Computed values

Zr6RuAl2 (space group P-62m), (0001) surface by r2SCAN => surface energy 1.8 J/m2
Sn3Sb4 (space group R-3m), (10-17) face by r²SCAN+rVV10 => surface energy 0.5 J/m2
Pb2TeF2 (space group I4/mmm), (101) face by r2SCAN => surface energy 0.2 J/m2
Hf3CoIr2Bi3 (space group Imm2), (010) surface, no spin by r2SCAN => surface energy 1.5 J/m2